Simulation summary

compound & symmetry & functional & result \\
\hline
Sc$_{4}$GaTe$_{3}$ & P2/c & r2SCAN meta-GGA & elastic tensor component C$_{46}$ 10.9 GPa \\
SrCu2In & R-3m & r2SCAN meta-GGA & Bader partial charge averaged over Sr sites 1.38 e; Bader partial charge averaged over Cu sites -0.53 e; Bader partial charge averaged over In sites -0.32 e \\